{"compound": "rutile PdO2", "method": "LDA", "near-Fermi-level density of states (DOS, window half-width ≈ 0.2 eV) [states/eV per atom]": 0.832}
{"compound": "GaGe", "space_group": "I-4m2, #119", "method": "GGA-PBEsol", "near-Fermi-level density of states (DOS, window half-width ≈ 0.2 eV) [states/eV per atom]": 0.440, "⟨vF⟩ [10⁵ m/s]": 11.27}